{"formula": "clean C54-TiSi2(001)", "case": "surface Ti atom (bonded to 8 Si, and to P of the adsorbate; level with the adsorbate-free surface's top heavy atom) beside intact adsorbed PH3, coverage 0.64 per nm²", "xc": "PBEsol ΔSCF on r²SCAN+rVV10 geometries", "remark": "its lab check passed, but had no case like this; the thin slab distorts; the surface is metastable, as it has a lower form; its calibration, in a metal, may not carry over; at best metastable, as a reacted form is lower", "Fermi-referenced Ti 2p3/2 XPS binding energy calibrated to a single measured peak [eV]": 453.69}
{"formula": "pristine TiN (100) facet", "case": "surface Ti atom (bonded to 5 N, and to N of the adsorbate; 0.1 Å below the adsorbate-free surface's top heavy atom; one of 2 alike) beside intact adsorbed SiH(NMe2)3, coverage 0.86 per nm²", "xc": "r²SCAN ΔSCF on r²SCAN+rVV10 geometries", "remark": "its lab check passed, but had no case like this; its calibration, in a metal, may not carry over", "Fermi-referenced Ti 2p3/2 XPS binding energy calibrated to a single measured peak [eV]": 454.74}